Task: estimate the r2SCAN meta-GGA result for GaPdDy (space group Pnma, No. 62) (remark: 4f moments left out).
Answer: net spin moment 0.0 μB/atom

Q: What does HSE06 hybrid DFT give for Ag₂Se (space group I4₁/amd, No. 141)?
A: The net spin moment is 0.0 μB/atom.

Task: estimate the DFT (PBEsol) result for Pd₄Y₃Sr (space group Im-3m, No. 229).
Answer: net spin moment 0.0 μB/atom

Task: estimate the r2SCAN+rVV10 result for MgTeSe (space group P213).
Answer: net spin moment 0.0 μB/atom

Task: estimate the r2SCAN meta-GGA result for Nb₄TaBa₂O₉ (space group P4/mmm, No. 123).
Answer: net spin moment 0.0 μB/atom

Task: estimate the r2SCAN meta-GGA result for AuSi (space group Cmcm).
Answer: net spin moment 0.0 μB/atom

Task: estimate the r2SCAN meta-GGA result for NaKB₁₀C₂ (space group I4mm, No. 107).
Answer: net spin moment 0.0 μB/atom

Task: estimate the r2SCAN meta-GGA result for GaBeAu₂Ca (space group P4/nmm, No. 129).
Answer: net spin moment 0.0 μB/atom

Task: estimate the r2SCAN meta-GGA result for ScGeH (space group Cmcm, No. 63).
Answer: net spin moment 0.0 μB/atom

Q: What does r2SCAN meta-GGA give for BiYO₂Br₂ (space group P4mm, No. 99)?
A: The net spin moment is 0.0 μB/atom.

Q: What does r2SCAN meta-GGA give for NaSrU2N5 (space group P4/mmm)?
A: The net spin moment is 0.0 μB/atom.

Q: What does r2SCAN+D4 give for AsNTeO₇ (space group C2, No. 5)?
A: The net spin moment is 0.0 μB/atom.

Q: What does r2SCAN meta-GGA give for AlYSiS (space group P3m1, No. 156)?
A: The net spin moment is 0.0 μB/atom.

Q: What does HSE06 hybrid DFT give for rhombohedral double perovskite TaBiBa₂O₆?
A: The net spin moment is 0.0 μB/atom.

Q: What does r2SCAN meta-GGA give for NbVO5 (space group Pna21)?
A: The net spin moment is 0.0 μB/atom.

Q: What does r2SCAN+rVV10 give for Th₂O₂Te (space group I4/mmm, No. 139)?
A: The net spin moment is 0.1 μB/atom.